Task: estimate the HSE result for a substitutional platinum impurity at the zirconium site (PtZr) in monoclinic ZrO$_2$ (charge +1, spin 1/2, about C1 symmetry, nucleus: Zr with 7 O at 2.03 to 2.38 Å, 2.38 Å from the atom with the most spin) (remark: hardly checked against measurements for such a metal; the isotropic part lacks core polarization).
Answer: axial ⁹¹Zr hyperfine coupling b (A∥ = a + 2b) 0.34 MHz

Task: estimate the DD-PBE0 on HSE06 geometries result for C on O's site next to La on Hf's site in HfZrO4 (Pc) (polar orthorhombic phase, Hf and Zr in alternate (001) planes, charge 0, spin 1/2, on the O site with 2 Hf and 2 Zr at a mean 2.19 Å, about C1 symmetry, nucleus: Zr with 7 O at 2.00 to 2.58 Å and 1 C at 2.15 Å, 2.15 Å from the atom with the most spin) (remark: this charge is never the stable one; the isotropic part lacks core polarization).
Answer: axial ⁹¹Zr hyperfine coupling b (A∥ = a + 2b) -1.30 MHz

Q: What does HSE give for a substitutional zirconium impurity at the aluminum site (ZrAl) in wurtzite AlN (charge -1, spin 1, about C3v symmetry, nucleus: Zr with 5 N at 2.14 to 2.66 Å, part of the defect and with the most spin) (remark: hardly checked against measurements for such a metal; the orbital term is left out, and may be large; the isotropic part lacks core polarization)?
A: The axial ⁹¹Zr hyperfine coupling b (A∥ = a + 2b) is -6.67 MHz.

Q: What does HSE give for the aluminum–hydrogen complex (Al$_{Si}$–H$_{i}$) in zircon (ZrSiO$_4$) (charge -1, spin 1/2, about C1 symmetry, nucleus: Zr with 8 O at 2.17 to 2.34 Å and 1 H at 2.49 Å, with the most spin) (remark: hardly checked against measurements for such a metal; this charge is never the stable one; the orbital term is left out, and may be large; the isotropic part lacks core polarization)?
A: The axial ⁹¹Zr hyperfine coupling b (A∥ = a + 2b) is 26.8 MHz.